First-principles data

[transition-state theory on r2SCAN+rVV10 (no better than guessing on published processes)] (2×1)-reconstructed Si(100) with each dimer atom capped by a single Cl compared with amorphous SiO2 bearing 4.1 OH/nm², initial uptake of MoOCl4 with no inhibitor, partial pressure of the precursor: 10 Pa (remark: this method missed its lab check on sticking probabilities; first steps on ideal surfaces, not a film's selectivity; one patch of a glass that a learned potential made; the limits are for a further step that takes 1 s or no time; the slab has a lower form; this approach missed its lab check on selectivity; uptake on Cl-terminated Si may be too low): lower limit on log10 of the uptake rate on Cl-terminated Si normalized to that on SiO2 at 250 °C = -15.9, lower limit on log10 of the uptake rate on Cl-terminated Si normalized to that on SiO2 at 400 °C = -15.2, lower limit on log10 of the uptake rate on Cl-terminated Si normalized to that on SiO2 at 550 °C = -14.5, upper-bound log10 relative uptake rate on Cl-passivated Si with respect to SiO2 at 250 °C = -10.5, upper-bound log10 relative uptake rate on Cl-passivated Si with respect to SiO2 at 400 °C = -8.4, upper-bound log10 relative uptake rate on Cl-passivated Si with respect to SiO2 at 550 °C = -6.8